LDA gives tetragonal ordered Hf0.5Zr0.5C (P4/mmm) an electronic density of states near the Fermi level (within about 0.2 eV) of 0.141 states/eV per atom. WC gives hexagonal Hf2S (P63/mmc) an electronic density of states near the Fermi level (within about 0.2 eV) of 0.443 states/eV per atom. r2SCAN predicts that ZrTiSi2 (Pmn21) (-3% uniaxial strain along [010]) (remark: doubtful: the average over energy may be far from the value at the Fermi level itself, and can even change the other way) has an electronic density of states near the Fermi level (within about 0.2 eV) of 0.264 states/eV per atom. vdW-DF-cx predicts that trigonal HfZr2CN2 (P3m1) has an electronic density of states near the Fermi level (within about 0.2 eV) of 0.281 states/eV per atom. LDA gives a sheet of ZrTe2 (+1.5% biaxial strain in its plane) an electronic density of states near the Fermi level (within about 0.2 eV) of 0.324 states/eV per atom and a mean in-plane stress (σ_xx + σ_yy)/2 (negative in compression) of 0.734 N/m. PBEsol gives tetragonal Hf2AgCd (P4mm) an electronic density of states near the Fermi level (within about 0.2 eV) of 0.380 states/eV per atom, a mean Fermi speed of 5.256 10⁵ m/s, a Hill shear modulus of 51.63 GPa, a Young's modulus (Voigt–Reuss–Hill average) of 135.0 GPa, an elastic stiffness constant C11 of 191.0 GPa and an elastic stiffness constant C12 of 57.57 GPa. WC gives rhombohedral YInFe2O6 (R32) an electronic density of states near the Fermi level (within about 0.2 eV) of 0.525 states/eV per atom, a DOS spin polarization near E_F of -69.33 % and a highest spin moment of any atom of 2.673 μ_B. r2SCAN predicts that orthorhombic VOS (Cmmm) (at 8 GPa) has an electronic density of states near the Fermi level (within about 0.2 eV) of 0.278 states/eV per atom, a DOS spin polarization near E_F of 95.27 % and a highest spin moment of any atom of 1.369 μ_B. LDA gives a 2D form of SbSBr (on the lattice of NiSBr) an electronic density of states near the Fermi level (within about 0.2 eV) of 0.484 states/eV per atom. PBEsol+SOC predicts that orthorhombic LiYInP2 (Pmmm) (on the lattice of LiYAgP2) (remark: doubtful: the k-mesh, or the interpolation on it, may be too coarse) has an electronic density of states near the Fermi level (within about 0.2 eV) of 0.341 states/eV per atom. PBE gives C54-TiSi2 (+1.2% uniaxial strain along [100]) an electronic density of states near the Fermi level (within about 0.2 eV) of 0.354 states/eV per atom. PW91 predicts that cubic TiS2 (Fm-3m) (on the lattice of ZrS2) (remark: doubtful) has an electronic density of states near the Fermi level (within about 0.2 eV) of 0.972 states/eV per atom. r2SCAN predicts that MnP-type NiSi (Pnma) has an electronic density of states near the Fermi level (within about 0.2 eV) of 0.242 states/eV per atom. r2SCAN predicts that tetragonal BaAl2SnO6 (P4/mmm) has an electronic density of states near the Fermi level (within about 0.2 eV) of 0.156 states/eV per atom. LDA gives hexagonal TaSe2 (P63/mmc) an electronic density of states near the Fermi level (within about 0.2 eV) of 0.818 states/eV per atom. PBE gives orthorhombic CoFe (Cmmm) an electronic density of states near the Fermi level (within about 0.2 eV) of 0.856 states/eV per atom, a mean Fermi speed of 3.718 10⁵ m/s, a DOS spin polarization near E_F of -64.85 % and a highest spin moment of any atom of 2.589 μ_B. In the lab, CoFe (Pm-3m) shows an ordered moment of 2.9 μB (for Fe, ordered alloy, neutron diffraction and magnetometer). PBEsol predicts that TiN (P63/mmc) (-1% uniaxial strain along [11-20]) has an electronic density of states near the Fermi level (within about 0.2 eV) of 0.573 states/eV per atom, a strain energy per atom of 1.480 meV per atom and a stress along the uniaxial loading direction (positive for tension) of -4.632 GPa. r2SCAN gives Hf2S2SeTe (P3m1) an electronic density of states near the Fermi level (within about 0.2 eV) of 0.360 states/eV per atom. rev-vdW-DF2 gives AlPSe3 (R-3) an electronic density of states near the Fermi level (within about 0.2 eV) of 0.550 states/eV per atom. LDA predicts that mackinawite (FeS) (P4/nmm) has an electronic density of states near the Fermi level (within about 0.2 eV) of 0.530 states/eV per atom and a mean Fermi speed of 3.129 10⁵ m/s. PBEsol gives Co3Ru2PtSi3 (Amm2) an electronic density of states near the Fermi level (within about 0.2 eV) of 1.010 states/eV per atom, a DOS spin polarization near E_F of -49.14 % and a highest spin moment of any atom of 1.344 μ_B. PBE gives trigonal HfZrTiN3 (P3m1) (+1% biaxial strain in the (0001) plane) an electronic density of states near the Fermi level (within about 0.2 eV) of 0.346 states/eV per atom. PBEsol predicts that ScSb (Fm-3m) (at 16 GPa) has an electronic density of states near the Fermi level (within about 0.2 eV) of 0.179 states/eV per atom and a mean Fermi speed of 7.820 10⁵ m/s. PBE+D3(BJ) predicts that rhombohedral NaAg4P2 (R-3m) has an electronic density of states near the Fermi level (within about 0.2 eV) of 0.278 states/eV per atom.